DFT results

| Formula | Space group | System | Method | Volume per atom [Å³/atom] |
|---|---|---|---|---|
| NaMnGe | P4/nmm, No. 129 | - | r2SCAN | 22 |
| In₂AlO₄ | R3̄m, No. 166 | - | r2SCAN | 12 |
| NiScAlS4 | Pnma | no spin | r2SCAN+rVV10 | 19 |
| Pt₂In₂Te₅ | P3̄, No. 147 | - | r2SCAN+rVV10 | 30 |